Calculated properties

scalar-relativistic MP2 run on magnesium–hafnium neutral-atom pair in isolation, lowest-lying state found, measured from the free-atom dissociation limit (remark: not checked against measurements) finished: pair interaction energy at an interatomic distance of 0.25 Å = 8229.4 eV, pair interaction energy at an interatomic distance of 0.3 Å = 5231.4 eV, pair interaction energy at an interatomic distance of 0.35 Å = 3468.0 eV, pair interaction energy at an interatomic distance of 0.4 Å = 2399.0 eV, pair interaction energy at an interatomic distance of 0.45 Å = 1712.3 eV, pair interaction energy at an interatomic distance of 0.5 Å = 1243.9 eV
scalar-relativistic r2SCAN run on helium–antimony neutral-atom pair in isolation, lowest-lying state found, measured from the free-atom dissociation limit (remark: not checked against measurements) finished: pair interaction energy at an interatomic distance of 2.4 Å = 0.476 eV, pair interaction energy at an interatomic distance of 2.6 Å = 0.273 eV, pair interaction energy at an interatomic distance of 2.8 Å = 0.155 eV, pair interaction energy at an interatomic distance of 3 Å = 0.088 eV, pair interaction energy at an interatomic distance of 3.25 Å = 0.044 eV
scalar-relativistic r2SCAN run on magnesium–silicon neutral-atom pair in isolation, lowest-lying state found, measured from the free-atom dissociation limit (remark: not checked against measurements) finished: pair interaction energy at an interatomic distance of 2.4 Å = -1.277 eV
scalar-relativistic MP2 run on nickel–hafnium neutral-atom pair in isolation, lowest-lying state found, measured from the free-atom dissociation limit (remark: not checked against measurements) finished: pair interaction energy at an interatomic distance of 0.3 Å = 10961.1 eV, pair interaction energy at an interatomic distance of 0.35 Å = 7231.4 eV, pair interaction energy at an interatomic distance of 0.8 Å = 382.1 eV
scalar-relativistic PBE0 run on niobium–ruthenium neutral-atom pair in isolation, lowest-lying state found, measured from the free-atom dissociation limit (remark: not checked against measurements) finished: pair interaction energy at an interatomic distance of 0.3 Å = 10702.1 eV, pair interaction energy at an interatomic distance of 0.35 Å = 7298.0 eV, pair interaction energy at an interatomic distance of 0.4 Å = 5151.3 eV, pair interaction energy at an interatomic distance of 0.45 Å = 3613.3 eV, pair interaction energy at an interatomic distance of 0.5 Å = 2609.3 eV, pair interaction energy at an interatomic distance of 0.6 Å = 1473.2 eV
scalar-relativistic r2SCAN run on copper–platinum neutral-atom pair in isolation, lowest-lying state found, measured from the free-atom dissociation limit (remark: not checked against measurements) finished: pair interaction energy at an interatomic distance of 0.35 Å = 7920.6 eV, pair interaction energy at an interatomic distance of 0.4 Å = 5374.4 eV, pair interaction energy at an interatomic distance of 0.45 Å = 3777.6 eV, pair interaction energy at an interatomic distance of 0.5 Å = 2717.5 eV, pair interaction energy at an interatomic distance of 0.6 Å = 1432.4 eV, pair interaction energy at an interatomic distance of 0.7 Å = 778.4 eV
scalar-relativistic ωB97M-V run on aluminum–cobalt neutral-atom pair in isolation, lowest-lying state found, measured from the free-atom dissociation limit (remark: not checked against measurements) finished: pair interaction energy at an interatomic distance of 1.6 Å = 2.668 eV, pair interaction energy at an interatomic distance of 1.8 Å = 0.352 eV, pair interaction energy at an interatomic distance of 2 Å = -0.835 eV
scalar-relativistic MP2 run on carbon–platinum neutral-atom pair in isolation, lowest-lying state found, measured from the free-atom dissociation limit (remark: not checked against measurements; lacks spin-orbit coupling, which matters here; far from CCSD(T), as second order isn't enough) finished: pair interaction energy at an interatomic distance of 1.4 Å = -5.270 eV, pair interaction energy at an interatomic distance of 1.5 Å = -7.339 eV
scalar-relativistic MP2 run on an isolated pair of neutral Ru atoms, lowest electronic state found, relative to the separate atoms (remark: not checked against measurements; far from CCSD(T), as second order isn't enough) finished: pair interaction energy at an interatomic distance of 1.5 Å = 5.249 eV, pair interaction energy at an interatomic distance of 1.6 Å = -1.179 eV, pair interaction energy at an interatomic distance of 1.8 Å = -7.188 eV, pair interaction energy at an interatomic distance of 2 Å = -9.232 eV
scalar-relativistic LDA run on magnesium–bromine neutral-atom pair in isolation, lowest-lying state found, measured from the free-atom dissociation limit (remark: not checked against measurements) finished: pair interaction energy at an interatomic distance of 0.2 Å = 8024.0 eV, pair interaction energy at an interatomic distance of 0.25 Å = 5035.1 eV, pair interaction energy at an interatomic distance of 0.3 Å = 3292.7 eV, pair interaction energy at an interatomic distance of 0.35 Å = 2233.4 eV, pair interaction energy at an interatomic distance of 0.4 Å = 1572.5 eV, pair interaction energy at an interatomic distance of 0.45 Å = 1147.2 eV
scalar-relativistic r2SCAN run on nitrogen–mercury neutral-atom pair in isolation, lowest-lying state found, measured from the free-atom dissociation limit (remark: not checked against measurements) finished: pair interaction energy at an interatomic distance of 0.2 Å = 8793.0 eV, pair interaction energy at an interatomic distance of 0.25 Å = 5450.8 eV, pair interaction energy at an interatomic distance of 0.3 Å = 3552.5 eV, pair interaction energy at an interatomic distance of 0.35 Å = 2389.9 eV, pair interaction energy at an interatomic distance of 0.4 Å = 1667.5 eV, pair interaction energy at an interatomic distance of 0.45 Å = 1200.7 eV
scalar-relativistic PBE0 run on bromine–gold neutral-atom pair in isolation, lowest-lying state found, measured from the free-atom dissociation limit (remark: not checked against measurements) finished: pair interaction energy at an interatomic distance of 0.35 Å = 9443.9 eV, pair interaction energy at an interatomic distance of 0.4 Å = 6509.0 eV, pair interaction energy at an interatomic distance of 0.45 Å = 4591.7 eV, pair interaction energy at an interatomic distance of 0.5 Å = 3266.1 eV, pair interaction energy at an interatomic distance of 0.6 Å = 1730.3 eV, pair interaction energy at an interatomic distance of 0.7 Å = 993.4 eV
scalar-relativistic r2SCAN run on manganese–antimony neutral-atom pair in isolation, lowest-lying state found, measured from the free-atom dissociation limit (remark: not checked against measurements) finished: pair interaction energy at an interatomic distance of 2.2 Å = -0.968 eV, pair interaction energy at an interatomic distance of 2.4 Å = -1.410 eV
scalar-relativistic CCSD(T) run on niobium–lutetium neutral-atom pair in isolation, lowest-lying state found, measured from the free-atom dissociation limit (remark: not checked against measurements) finished: pair interaction energy at an interatomic distance of 1.2 Å = 81.27 eV, pair interaction energy at an interatomic distance of 1.3 Å = 51.27 eV, pair interaction energy at an interatomic distance of 1.4 Å = 31.78 eV, pair interaction energy at an interatomic distance of 1.5 Å = 19.05 eV, pair interaction energy at an interatomic distance of 1.6 Å = 10.94 eV, pair interaction energy at an interatomic distance of 2 Å = -0.369 eV
scalar-relativistic r2SCAN run on vanadium–gold neutral-atom pair in isolation, lowest-lying state found, measured from the free-atom dissociation limit (remark: not checked against measurements) finished: pair interaction energy at an interatomic distance of 0.7 Å = 727.0 eV, pair interaction energy at an interatomic distance of 0.8 Å = 420.7 eV, pair interaction energy at an interatomic distance of 0.9 Å = 252.4 eV
scalar-relativistic r2SCAN run on gallium–tellurium neutral-atom pair in isolation, lowest-lying state found, measured from the free-atom dissociation limit (remark: not checked against measurements) finished: pair interaction energy at an interatomic distance of 0.8 Å = 468.0 eV, pair interaction energy at an interatomic distance of 0.9 Å = 284.5 eV, pair interaction energy at an interatomic distance of 1 Å = 174.5 eV, pair interaction energy at an interatomic distance of 1.1 Å = 109.1 eV, pair interaction energy at an interatomic distance of 1.2 Å = 69.48 eV, pair interaction energy at an interatomic distance of 1.3 Å = 44.62 eV
scalar-relativistic MP2 run on rubidium–hafnium neutral-atom pair in isolation, lowest-lying state found, measured from the free-atom dissociation limit (remark: not checked against measurements; lacks spin-orbit coupling, which matters here) finished: pair interaction energy at an interatomic distance of 3 Å = 0.477 eV
scalar-relativistic LDA run on pair of neutral Br atoms in vacuum, lowest-lying state found, measured from the free-atom dissociation limit (remark: not checked against measurements) finished: pair interaction energy at an interatomic distance of 1.3 Å = 41.36 eV, pair interaction energy at an interatomic distance of 1.4 Å = 25.65 eV, pair interaction energy at an interatomic distance of 1.5 Å = 15.14 eV, pair interaction energy at an interatomic distance of 1.6 Å = 8.186 eV, pair interaction energy at an interatomic distance of 1.8 Å = 0.695 eV, pair interaction energy at an interatomic distance of 2 Å = -2.245 eV
scalar-relativistic MP2 run on an isolated pair of neutral Be and P atoms, lowest electronic state found, relative to the separate atoms (remark: not checked against measurements) finished: pair interaction energy at an interatomic distance of 0.3 Å = 699.6 eV, pair interaction energy at an interatomic distance of 0.35 Å = 498.6 eV, pair interaction energy at an interatomic distance of 0.4 Å = 360.1 eV, pair interaction energy at an interatomic distance of 0.45 Å = 263.8 eV, pair interaction energy at an interatomic distance of 0.5 Å = 196.2 eV, pair interaction energy at an interatomic distance of 0.6 Å = 114.3 eV
scalar-relativistic Hartree-Fock run on an isolated pair of neutral Y and Hg atoms, lowest electronic state found, relative to the separate atoms (remark: not checked against measurements) finished: pair interaction energy at an interatomic distance of 0.8 Å = 700.8 eV, pair interaction energy at an interatomic distance of 0.9 Å = 429.1 eV, pair interaction energy at an interatomic distance of 1 Å = 268.9 eV, pair interaction energy at an interatomic distance of 1.1 Å = 173.1 eV, pair interaction energy at an interatomic distance of 1.2 Å = 114.1 eV, pair interaction energy at an interatomic distance of 1.3 Å = 76.70 eV
scalar-relativistic LDA run on nickel–mercury neutral-atom pair in isolation, lowest-lying state found, measured from the free-atom dissociation limit (remark: not checked against measurements) finished: pair interaction energy at an interatomic distance of 0.35 Å = 7879.8 eV, pair interaction energy at an interatomic distance of 0.4 Å = 5364.3 eV, pair interaction energy at an interatomic distance of 0.45 Å = 3781.0 eV, pair interaction energy at an interatomic distance of 0.5 Å = 2724.1 eV, pair interaction energy at an interatomic distance of 0.6 Å = 1441.0 eV, pair interaction energy at an interatomic distance of 0.7 Å = 791.9 eV
scalar-relativistic ωB97M-V run on xenon–bismuth neutral-atom pair in isolation, lowest-lying state found, measured from the free-atom dissociation limit (remark: not checked against measurements; lacks spin-orbit coupling, which matters here) finished: pair interaction energy at an interatomic distance of 3.25 Å = 0.378 eV, pair interaction energy at an interatomic distance of 3.5 Å = 0.151 eV, pair interaction energy at an interatomic distance of 3.75 Å = 0.047 eV, pair interaction energy at an interatomic distance of 4 Å = 0.004 eV